First-principles data

Within r²SCAN, Y3ScAs4 (Cmmm) is found to have an interband imaginary permittivity ε″ at 3 eV of 10 and an interband imaginary permittivity ε″ at 5 eV of 8.5.

Within r²SCAN, Ca<sub>5</sub>Pd<sub>6</sub>Sn (Immm) is found to have an average Bader volume per Ca atom of 13.3 Å3, an average Bader volume per Pd atom of 27.0 Å3 and an average Bader volume per Sn atom of 20.4 Å3.

Within r²SCAN, MnNi6Ga (P4/mmm) is found to have a nearest-neighbour Ni–Ga distance of 2.50 angstrom, a closest Ni–Ni contact distance of 2.50 angstrom and a nearest-neighbour Mn–Ni distance of 2.51 angstrom.

Within r²SCAN, SrCaPdAg (Amm2) is found to have a modulus of rigidity (G) of 18.7 GPa, a Young's modulus (Y) of 48.6 GPa, a ν of 0.30, a crystal density of 5.24 g cm⁻³, a bulk modulus of 40.4 GPa and an A^U of 0.40.